Compound & Symmetry & Theory & Fermi-level density of states [per eV per atom] \\
\hline
YFe2GeC & Cmcm & r2SCAN & 0.26 \\
Sr$_2$Au$_3$Zn$_4$Sn & P-4m2, #115 & r2SCAN & 0.44 \\